rev-vdW-DF2 with HSE06 band edges predicts that a Mo interstitial in B-Ta2O5 (with the pure elements as reservoirs) (remark: a lower state may be missing; an unsure finite-size correction; not checked against measurements) has a formation energy (EF = Eg/2) of -1.03 eV and a favoured charge state with the Fermi energy at the middle of the band gap of 5 e.
r2SCAN + one-dimensional multiphonon theory with HSE06 coupling gives a Cu interstitial in baddeleyite-type HfO2 (net spin 1 μB at charge +2 and 0 μB at charge +1) (remark: one vibration describes it poorly; the host also self-traps holes; depends on where the coupling is taken; such values missed their lab check badly, and real capture can be far faster) a direct non-radiative multiphonon capture cross-section for holes at 300 K, defect initially in charge state +1 of 2.1e-17 cm².
r2SCAN predicts that a Ga atom (bonded to 4 O; to 5 O without the defect; 2.88 Å from the defect) at an O vacancy (charge +2; the missing O was bonded to 1 In, 2 Ga and 1 Zn; nearest metals In at 2.3 Å, Zn at 2.3 Å, Ga at 2.4 Å, Ga at 2.7 Å and Ga at 2.9 Å) in InGaZnO4 in the amorphous state (remark: not checked against measurements; a learned potential made the glass; includes a lasting rearrangement of the glass; without the cell's charged background, about 0.2 eV higher per unit of positive charge; with the core hole its sign may differ) has an initial-state ΔBE(Ga 1s) vs. the Ga mean in the defect-free film of 0.26 eV and an initial-state Ga 1s core-level shift (CLS) from the same atom's binding energy in the pristine structure of -0.14 eV.
r2SCAN predicts that Ge on Ga's site in β-Ga2O3 (space group C2/m) (charge +1, on the Ga site with 4 O at 1.84 to 1.87 Å) has an O Bader charge averaged over 4 atoms located 1.8 Å from the center of the defect of -1.29 e, a Bader atomic charge at a single Ga site (distance to defect centre: 3.0 Å) of 1.92 e, a Bader atomic charge at a single Ga site (distance to defect centre: 3.1 Å) of 1.92 e, an O Bader charge averaged over 3 atoms located 3.3 Å from the center of the defect of -1.30 e, a Ga Bader charge averaged over 3 atoms located 3.3 Å from the center of the defect of 2.00 e and a Ga Bader charge averaged over 2 atoms located 3.4 Å from the center of the defect of 2.00 e.
ωB97M-V//ωB97X-D3(BJ) gives the gas-phase dissociative ionization e⁻ + W(SiMe3)F5 → WF5 + SiMe3⁺ + 2 e⁻ (remark: not checked against measurements) a thermochemical reaction threshold ΔE(0 K) of 8.01 eV.
r2SCAN+rVV10 predicts that perovskite SrTiO3 ((111) film clamped to the lattice of BaSnO3, space group Cc) (remark: not checked against measurements) has a CN_eff(Ti) of 4.6, a greatest distance of any Ti atom from its ideal site of 0.26 Å and a greatest distance of any O atom from its ideal site of 0.16 Å.
r2SCAN+rVV10 gives the reaction BH3(g) → BH2* + H* (dissociative adsorption) at the two atoms of one dimer (bare Si and bare Si) on clean Si(001)-2×1 with a single As atom at the nearest non-bonded equivalent surface site (2.36 nm² cell) (remark: this method missed its lab check on barriers) an activation barrier relative to the adsorbed state of 0.07 eV, a transition state energy with respect to the isolated reactants of -2.16 eV and a reverse barrier height Eb,rev of 0.04 eV.
r2SCAN with semicore states predicts that an O atom (bonded to 2 In and 1 Ga at 1.86 to 2.11 Å) (the higher in coupling of 2 such) in amorphous In-Ga-Zn-O (In:Ga:Zn = 3:2:1) (defect-free, quenched sample 2) (remark: such values missed their lab check; a learned potential made the glass) has a NQCC C_Q for ¹⁷O of 5.54 MHz.
rev-vdW-DF2 gives the reaction Ti(C6H6)2* → Ti(cyclo[CCHCHCHCHCH])(C6H6)* + H* on Si-terminated C54-TiSi2(111) (remark: this method missed its lab check) an ETS − EIS, with the adsorbed reactant as initial state of 0.58 eV and an energy of the activated complex relative to the reactant in the gas phase of -0.48 eV.
rev-vdW-DF2 gives loss of one H from SiHOC(CH3)(CHC(CH3)(O))* to form SiOC(CH3)(CHC(CH3)(O))* and H* on cobalt (0001) a Si–H distance in the transition state, breaking bond of 2.00 Å, a ν_imag of the transition state (magnitude, slab frozen) of 567 cm-1, a net atomic Bader charges summed over the adsorbate in the transition state of -0.40 e and a zero-point energy correction to the forward activation energy of -0.07 eV.
r2SCAN + Landauer transport gives the asymmetric Σ75 grain boundary (3 -4 0)/(2 -11 10) (52.2°) of Ir (fcc) with N at the interface (lowest arrangement found, 3.61 solute atoms per nm²) (remark: this method missed its lab check on pure metals' clean boundaries; the solute changed the boundary's structure) an increase in resistance-area product over the clean boundary of 0.133 fΩ m², a resistance-area product of 0.720 fΩ m², a mean reflection coefficient for electrons arriving from the (3 -4 0) grain of 59.6 %, a mean reflection coefficient for electrons arriving from the (2 -11 10) grain of 59.0 % and a Landauer G/A of 0.8238 ×10¹⁵ S/m².
r2SCAN ΔSCF on r2SCAN+rVV10 geometries predicts that a surface Ru atom (bonded to 9 Ru, and to Si of the adsorbate; level with the adsorbate-free surface's top heavy atom; one of 3 alike) beside reacted SiBr4 (split into BrSi (on Ru) and 3 × Br (on Ru)) on bare Ru(0001) (coverage 0.99 per nm²) (remark: its lab check passed, but had no case like this; other products may be lower) has a BE(Ru 3d5/2) relative to the Fermi edge with single-line experimental calibration of 279.61 eV, a Ru 3d5/2 relative binding energy (substrate line set to zero) of -0.38 eV, a Ru 3d5/2 XPS shift due to initial-state effects, measured from the substrate's own peak of -0.37 eV and a core-hole screening contribution to the Ru 3d5/2 BE shift relative to the substrate signal of -0.01 eV.
PBE0-D3(BJ) on r2SCAN+rVV10 geometries gives the reaction Si-CH3 + H2 → Si-H + CH4 of one molecule with one Si-CH3 bond in Si27C18O45H54 supercell representing low-k OSG (SiCOH) with 2 terminal methyls per 3 Si (at one 1.83 Å bond picked as typical, with the attacked Si bonded to 3 O and 1 C, and the leaving C to 3 H and 1 Si at angles of 109°, 110° and 113° to the bond) (remark: barely checked against measurements; the glass is a bond-switching model; other bonds change too; probably about 0.2 eV too low, to judge by coupled cluster on molecules) a barrier height ΔE‡ relative to the infinitely separated molecule and glass of 3.01 eV and a reaction barrier measured from the molecule's most stable state beside the bond of 3.13 eV.
RPBE + Boltzmann transport predicts that tetragonal Pt5AgSi (space group P4/mmm) (remark: the same calculation in r2SCAN missed its lab check) has an electron mean free path λ along a at 295 K, from the ρλ product and the phonon-limited resistivity of 6.09 nm, an EMFP at 295 K, ∥ c (ρλ product / phonon-limited resistivity) of 4.86 nm, a λe along a (current-weighted, T = 295 K) of 7.95 nm and a current-weighted electron mean free path along the c axis at 295 K of 5.70 nm.
r2SCAN + spin-orbit coupling predicts that tetragonal LaMgSi2 (space group I41/amd) (r2SCAN structure) has a vF (Fermi-surface average) of 6.50 ×10⁵ m/s.
ωB97X-D3(BJ) gives the formation of Hf(CH3O)3(HCHO) and H2 from Hf(CH3O)4 and a free H atom via gas-phase abstraction a Hirshfeld atomic charge of hafnium in product 1 of 0.89 e, a r(H-H) for the newly formed bond in product 2 of 0.76 Å and a Mayer bond order of the newly formed hydrogen–hydrogen bond in the second product of 1.00.